1. GdO2Rb (R-3m): DFT-r2SCAN E_f -2.86 eV per atom
2. Lu2OsIr (Fm-3m), (311) surface: DFT-r2SCAN E_surf 1.91 J m-2
3. bismuth(III) oxyiodide (BiOI) (R-3m), spin-unpolarized: r2SCAN+rVV10 density 7.67 g/cm3, cohesive energy 3.25 eV per atom; vs measured: BiOI (phase not stated): density 7.922 g/cm³ (tetragonal crystals)
4. phosphorus-doped ZnTe with a dopant concentration of 10^19.6 cm⁻³, annealed at 400 °C after growth at 1000 °C, an anion share of 0.1 and a hydrogen partial pressure of 10^0 bar: VASP (PBEsol with hybrid band edges) log₁₀ of the hole density in cm⁻³ 19.50, base-10 logarithm of the compensating charge per cubic centimeter 18.89, log10 of the solid solubility limit in atoms/cm³ 19.51, thermodynamic supersaturation 0.0423 eV
5. Cl3Cs4I (Im-3m): r2SCAN+rVV10 EST(h⁺) 0.75 eV, self-trapped hole level depth 2.53 eV
6. palladium on the (111) face of platinum at 150 °C: our DFT code (PBE) d-band centre position Ed -1.88 eV, energy of the most favorable exchange with the second layer -0.05 eV, adsorption energy per adsorbed CO -1.80 eV, stretching frequency ν(M–CO) at the on-top site 464 cm-1
7. barium diuranate (BaU2O7) (I4/mmm): r2SCAN+rVV10 E_f -3.27 eV per atom; vs measured: BaU2O7 (I41/amd): formation enthalpy -3237.2 kJ/mol (298.15 K, solution calorimetry)
8. LiMgPtSn (210) (F-43m): DFT-r2SCAN E_surf 1.02 J m-2
9. cesium hexabromoselenate(IV) (Cs2SeBr6) (Fm-3m): r2SCAN+rVV10 density 4.49 g/cm3, formation energy with respect to competing phases -103 meV/atom, cohesive energy 2.57 eV per atom
10. Ge2La3N6 (I4/mmm): DFT-r2SCAN E_f -0.84 eV per atom
11. AlCa2F7 (C2/m): r2SCAN+rVV10 density 3.15 g/cm3, formation energy with respect to competing phases 34 meV/atom, cohesive energy 5.54 eV per atom
12. Ag3TaS4 (P-43m): r2SCAN+rVV10 mean atomic volume 27.2 Å3/atom
13. NbO5V (Cm): r2SCAN+D4 mean atomic volume 13.0 Å3/atom
14. Cs2Sn2O3 (I-4m2): DFT-HSE06 calculated direct band gap 2.49 eV
15. Al2LiN4P (I-42m): DFT-r2SCAN formation energy with respect to competing phases 3 meV/atom
16. O2Se5W2 (110) (C2/c): r2SCAN+rVV10 (remark: perhaps lowered by a distortion) E_surf 0.39 J m-2